First-principles data

Compound	Symmetry	Case	Method	Remark	Result	experimental value
NiCo<sub>2</sub>Fe<sub>3</sub>	Cmmm, orthorhombic	Fe<sub>Co</sub> (q = 0) center, 24-atom supercell, elemental reference states	PBE	-	E<sub>form</sub> 0.04 eV	-
AlInNSb	P3m1, trigonal	-	r2SCAN	without LO-TO splitting	maximum zone-center phonon frequency (no LO-TO splitting) 675 1/cm	-
WN	P3m1, trigonal	V<sub>W</sub> (q = 0) center, 36-atom simulation cell	LDA	-	electronic DOS in a window of about ±0.4 eV centered on the Fermi energy 0.574 states/eV per atom	-
Hf<sub>2</sub>Si<sub>2</sub>PI	P4mm, tetragonal	V<sub>Hf</sub> (q = 0) center (next to 4 I and 4 Si), 24-atom supercell, elemental reference states	LDA	doubtful: it includes the strain energy of another functional's geometry	E<sub>form</sub> 2.10 eV	-
Mo<sub>2</sub>W	P-3m1, trigonal	-	MACE-MPA-0 (machine-learned potential)	-	formation energy 0.00 eV atom⁻¹	-
ordered PbS<sub>0.8</sub>Se<sub>0.2</sub> (100) surface	Immm, orthorhombic	d<sub>slab</sub> = 4.3 Å	PBE	-	average nearest-neighbour interatomic distance 2.748 angstrom; film thickness (nucleus to nucleus) 1.978 angstrom; minimum atomic pair distance r<sub>min</sub> 2.725 angstrom	-
InAlN2	Pmc21	(010) surface, 17.4 Å film	PBE0@PBE	-	E<sub>vac</sub> − E<sub>CBM</sub> 3.66 eV	-
ordered W<sub>0.75</sub>Mo<sub>0.25</sub>S<sub>0.25</sub>Se<sub>1.75</sub>	P3m1, trigonal	Se<sub>W</sub> (q = 0) center (site 2 of 3), 36-atom simulation cell	PBE+D3(BJ)	-	total spin magnetic moment of the cell 0.071 μ_B; maximum spin magnetic moment on a single atom 0.023 μ_B	-
Ru<sub>3</sub>PbO<sub>8</sub>	Cmmm, orthorhombic	O<sub>i</sub> (q = 0) center, 24-atom simulation cell	PBE	-	max. displacement of host atoms 0.747 angstrom	-
GaBPAs	R3m, rhombohedral	Si<sub>As</sub> center, site fraction 1/7	r2SCAN	-	a-axis length 3.569 angstrom; lattice constant c 18.22 angstrom; mean distance between the dopant and its 4 nearest neighbours 2.208 angstrom; relative change in mean atomic volume -1.246 %	-
In<sub>4</sub>AuCo (11-20) surface	R-3m, rhombohedral	d<sub>slab</sub> = 9.1 Å	MACE-MPA-0 (machine-learned potential)	-	surface energy 0.73 J m-2	-
ordered Ga<sub>0.5</sub>Al<sub>0.5</sub>As (100) surface	Pmn2<sub>1</sub>, orthorhombic	d<sub>slab</sub> = 8.0 Å	HSE06@PBE	-	theoretical bandgap energy 1.75 eV	-
w-BN	P63mc	(11-20) surface, 6.4 Å film	PBEsol	-	E<sub>vac</sub> − E<sub>CBM</sub> 2.98 eV	BN (cubic, F-43m): electron affinity -0.3 eV
Bi<sub>2</sub>Te<sub>2</sub>Se	-	isolated sheet	TPSS	-	ionization energy 5.55 eV	-
NiFe	R-3m	(11-20) surface, 3.7 Å film	EAM (force field)	-	surface energy 1.87 J m-2	-
zinc-blende InSb (110) surface	F-43m, cubic	d<sub>slab</sub> = 4.7 Å	LDA	-	ionization energy 5.03 eV	ionisation energy 4.77 eV (single crystal, (110) face, 300 K, p-type, 5e14 cm-3, photoelectric emission)